DFT results

We ran r²SCAN+rVV10 on BaAl2Se2S2 (No. 66) and found that its average electron effective mass is 0.64 m_0.
When Pd6PtIn (No. 12) is calculated with r2SCAN, the shear modulus G is 51.3 GPa, the Young modulus is 141 GPa, the transverse contraction ratio is 0.37, the theoretical density is 12.7 g/cm³, the bulk modulus under hydrostatic loading is 183 GPa and the A^U is 1.6.